Computed values

formula & symmetry & system & theory & ionization potential (IP) [eV] \\
\hline
KYC4(0 1 0) surface & C2/m & 9.7 Å film & DFT (PBE) & 5.48 \\